First-principles data

With r2SCAN+U, we obtain for the (1 0 1) surface plane of GdTi2O5 (Pbam, No. 55) (Ti-terminated, with GdO2, pattern: 1 of 2 that end so beneath, from the bulk band edges) an electron affinity χ of 2.37 eV. With r2SCAN+rVV10, we obtain for the (2 0 -1) surface plane of Ag2In2Se3S (C2, No. 5) (Ag-terminated, with S beneath, from the bulk band edges) an electron affinity χ of 5.15 eV. Calculations on the (1 0 0) surface plane of In2MoO6 (P42/mnm, No. 136) (O-terminated, with 2 O beneath, from the bulk band edges) with DFT (r2SCAN) yield an electron affinity χ of 6.47 eV. Calculations on the (2 1 0) surface plane of perovskite KNiF3 (Pm-3m, No. 221) (KF-terminated, with NiF2 beneath, from the bulk band edges) with r2SCAN+U yield an electron affinity χ of 1.30 eV. With r2SCAN+rVV10, we obtain for the (1 0 0) surface plane of BaAg4Te3 (P4/mmm, No. 123) (terminated by half a plane of Ag2Te2, with BaAg2Te beneath, from the bulk band edges) an electron affinity χ of 4.55 eV. Calculations on the (10-14) surface plane of GaZr2(PO4)3 (R-3c, No. 167) (ZrO2-terminated, with O beneath, from the bulk band edges) with DFT (r2SCAN) yield an electron affinity χ of 1.66 eV. Calculations on the (100) surface of ZnP2O6 (Cc) (ending in half a plane of O over O and 2 P, from the bulk band edges) with DFT (r2SCAN) yield an electron affinity χ of 4.98 eV. Calculations on the (1 0 0) surface plane of defect chalcopyrite CdGa2Se4 (I-4, No. 82) (Se-terminated, with Se and CdGa2 beneath, from the bulk band edges) with r2SCAN+rVV10 yield an electron affinity χ of 4.82 eV. With hybrid DFT (HSE06), we obtain for the (1 1 1) surface plane of BaMgCoF6 (C2/c, No. 15) (F-terminated, with F and Co beneath, from the bulk band edges) an electron affinity χ of 1.50 eV. Calculations on the (1 0 0) surface plane of K2PdAs2 (Cmcm, No. 63) (As-terminated, with K2Pd beneath, from the bulk band edges) with hybrid DFT (HSE06) yield an electron affinity χ of 2.03 eV. Calculations on the (0 0 1) surface plane of tetragonal double perovskite Sr2GaSbO6 (GaSbO4-terminated, with Sr2O2 beneath, from the bulk band edges) with DFT (r2SCAN) yield an electron affinity χ of 4.09 eV. Calculations on the (010) surface of Rb2Se3 (Cmc21) (ending in Rb over Rb and 2 Se, from the bulk band edges) with r2SCAN+rVV10 yield an electron affinity χ of 2.35 eV. With hybrid DFT (HSE06), we obtain for the (0 2 1) surface plane of Ga7BN8 (Cm, No. 8) (Ga3BN4-terminated, with Ga4N3 beneath, from the bulk band edges) an electron affinity χ of 3.17 eV. With hybrid DFT (HSE06), we obtain for the (14-50) surface plane of BaIrF6 (R-3, No. 148) (terminated by F (out of BaIrF2), with half a plane of F, half a plane of F, BaIrF (out of BaIrF2) and 2 F beneath, from the bulk band edges) an electron affinity χ of 6.25 eV. Calculations on the (1 0 0) surface plane of C9H6CoN6O2 (C2/m, No. 12) (N-terminated, with N beneath, from the bulk band edges) with r2SCAN+rVV10 yield an electron affinity χ of 3.75 eV. Calculations on the (110) surface of CH3CoNa3O7P2 (P21/m) (ending in H over NaO (out of NaHO2) and O, from the bulk band edges) with r2SCAN+rVV10 yield an electron affinity χ of 1.86 eV. With hybrid DFT (HSE06), we obtain for the (0 0 1) surface plane of danburite (CaSi2B2O8) (Si2O2-terminated, with O beneath, from the bulk band edges) an electron affinity χ of 1.08 eV. Calculations on the (0 1 0) surface plane of In2SiS3 (P-1, No. 2) (In-terminated, with InS2 beneath, from the bulk band edges) with hybrid DFT (HSE06) yield an electron affinity χ of 3.03 eV. With DFT (r2SCAN), we obtain for the (10-11) surface plane of hexagonal La(OH)3 (terminated by half a plane of H, with O, half a plane of H and O beneath, from the bulk band edges) an electron affinity χ of 1.08 eV. Calculations on the (10-14) surface of MnZr(BO3)2 (R-3) (ending in O over O and MnZrB2O2, from the bulk band edges) with r2SCAN+U yield an electron affinity χ of 2.89 eV. With hybrid DFT (HSE06), we obtain for the (10-12) surface plane of SrAs2O6 (P63/mcm, No. 193) (terminated by 2 O, with As beneath, from the bulk band edges) an electron affinity χ of 3.18 eV. With DFT (r2SCAN), we obtain for the (0001) surface of MgSn(BO3)2 (R-3) (ending in half a plane of Mg over BO3, from the bulk band edges) an electron affinity χ of 1.34 eV. Calculations on the (0 0 1) surface plane of VO(S2O7)(SO4) (P-1, No. 2) (O-terminated, with 2 O beneath, from the bulk band edges) with hybrid DFT (HSE06) (remark: The electron affinity lies outside the usual range, so it may be wrong) yield an electron affinity χ of 9.13 eV. Calculations on the (10-11) surface of Ba2LaFe3O9 (P-3m1) (ending in FeO2 over LaO, FeO2 and BaO, from the bulk band edges) with hybrid DFT (HSE06) yield an electron affinity χ of 4.64 eV. With hybrid DFT (HSE06), we obtain for the (0 1 0) surface plane of CsSeCN (Pnma, No. 62) (CsSeCN-terminated, with CsSeCN beneath, from the bulk band edges) an electron affinity χ of 0.74 eV. With DFT (r2SCAN), we obtain for the (1 0 1) surface plane of Zn2TiO4 (Imma, No. 74) (terminated by half a plane of Zn, with Zn and 4 O beneath, from the bulk band edges) an electron affinity χ of 2.96 eV. With r2SCAN+rVV10, we obtain for the (1 0 0) surface plane of AuP10 (P-1, No. 2) (terminated by 2 P, with 2 P and AuP beneath, from the bulk band edges) an electron affinity χ of 3.92 eV. Calculations on the (1 0 1) surface plane of Ti2Ni2GaSb (I-42d, No. 122) (terminated by half a plane of Ni, with TiSb, Ni and TiGa beneath, from the bulk band edges) with DFT (r2SCAN) yield an electron affinity χ of 3.87 eV. With r2SCAN+rVV10, we obtain for the (110) surface of Ag2Al2TeSe3 (C2) (ending in Se over Al, from the bulk band edges) an electron affinity χ of 4.19 eV. With DFT (r2SCAN), we obtain for the (0 1 0) surface plane of SrMgF4 (Cmc21, No. 36) (F-terminated, with SrF beneath, from the bulk band edges) an electron affinity χ of 1.07 eV. With r2SCAN+rVV10, we obtain for the (1 0 0) surface plane of Cd2SnAs4 (Pnma, No. 62) (As-terminated, with Cd2SnAs beneath, from the bulk band edges) an electron affinity χ of 4.48 eV. Calculations on the (1 3 0) surface plane of NiPSe3 (C2/m, No. 12) (terminated by 2 Se, with Se beneath, from the bulk band edges) with r2SCAN+rVV10 yield an electron affinity χ of 4.62 eV.